Calculated properties

crystal  space group  functional  result
TiMoNi₂Al₄ intermetallic  Pmm2  rev-vdW-DF2  DOS within ~0.2 eV of EF 0.639 states/eV per atom
C4Br6  C2/m  DFT (LDA)  orientationally averaged effective hole mass (harmonic average) 1.837 m_0